| crystal | symmetry | system | theory | V/N [A^3/atom] |
|---|---|---|---|---|
| Sc2YGe | Pnma, no. 62 | - | r²SCAN | 23.8 |
| CdFe2S4 | P-3m1 | - | r²SCAN | 21.5 |
| GaPt2B2 | P-3m1, no. 164 | - | r²SCAN | 12.7 |
| Cr5O12 | R-3c, no. 167 | - | HSE | 15.0 |
| Pd2RhNi2 | R-3m, no. 166 | - | r²SCAN | 13.3 |
| AlHfCo2 | Fm-3m, no. 225 | - | r²SCAN | 13.7 |
| MgCoCuZn2As3 | R-3m | - | r2SCAN+rVV10 | 17.1 |
| Fe3Si5 | I4/mcm, no. 140 | no spin | r²SCAN | 12.6 |